a short-circuited RuAl(110)/Hf0.5Zr0.5O2(001)/RuAl(110) capacitor with a ferroelectric Pca2_1 film (8 cation planes thick, ordered alloy, CsCl-type RuAl strained to fit the film, abrupt single-domain model, polarization counted from cubic fluorite, with 1 O added for each outermost cation at its top interface, polarized away from the top interface, at the interface that the polarization points toward) was studied in r2SCAN+rVV10 (remark: not checked against measurements; an electrode reconstructed; the film reconstructed here), where its areal density of contacts from the film's O to the electrode's Al equals 5.0 per nm², its shortest length of contacts from the film's O to the electrode's Al equals 1.82 Å, its mean length of contacts from the film's O to the electrode's Al equals 1.92 Å, its areal density of contacts from the film's O to the electrode's Ru equals 6.3 per nm², its shortest length of contacts from the film's O to the electrode's Ru equals 2.17 Å and its mean length of contacts from the film's O to the electrode's Ru equals 2.29 Å.